DFT results

Q: What does the study of a defect (r2SCAN+rVV10, against HSE06's band edges, with one trapped carrier's self-interaction removed) give for a Mg vacancy in B3 MgSe?
A: The defect formation energy at mid-gap under the most favorable growth conditions is 1.91 eV.

Task: estimate the the study of a defect (r2SCAN+rVV10, against HSE06's band edges) result for a Br interstitial in orthorhombic Sr3PdAs2 (space group Pnma).
Answer: defect formation energy at mid-gap under the most favorable growth conditions 2.73 eV and energy to form the interstitial from its elemental reservoir at a mid-gap Fermi level -1.01 eV

Q: What does the study of a defect (r2SCAN, against HSE06's band edges, with one trapped carrier's self-interaction removed) give for Te on Se's site in Bi2(SeO3)2(SeO4) (space group C2/c)?
A: The defect formation energy at mid-gap under the most favorable growth conditions is 0.09 eV.

Task: estimate the the study of a defect (r2SCAN, against HSE06's band edges) result for a H interstitial in cubic BaZrO3 (space group Pm-3m).
Answer: defect formation energy at mid-gap under the most favorable growth conditions 0.91 eV

Task: estimate the the study of a defect (r2SCAN, against HSE06's band edges) result for a P interstitial in tetragonal DyNbO4.
Answer: defect formation energy at mid-gap under the most favorable growth conditions 2.60 eV and energy to form the interstitial from its elemental reservoir at a mid-gap Fermi level 1.97 eV

Q: What does the study of a defect (r2SCAN+rVV10, against HSE06's band edges, with one trapped carrier's self-interaction removed) give for Ge on the Te site in cubic ordered Cd0.875Zn0.125Te (space group F-43m)?
A: The defect formation energy at mid-gap under the most favorable growth conditions is 1.88 eV and the formation energy of the defect on its preferred site (Fermi level at midgap, most favourable chemical potentials) is 1.88 eV.

Q: What does the study of a defect (r2SCAN, against HSE06's band edges) give for interstitial O in Ga2Al4O9 (space group P-3c1)?
A: The defect formation energy at mid-gap under the most favorable growth conditions is 4.76 eV and the energy to form the interstitial from its elemental reservoir at a mid-gap Fermi level is 3.66 eV.

Q: What does the study of a defect (r2SCAN, against HSE06's band edges) give for a Cl interstitial in monoclinic Ga4SiO8 (space group C2/m)?
A: The defect formation energy at mid-gap under the most favorable growth conditions is 3.66 eV and the energy to form the interstitial from its elemental reservoir at a mid-gap Fermi level is 2.46 eV.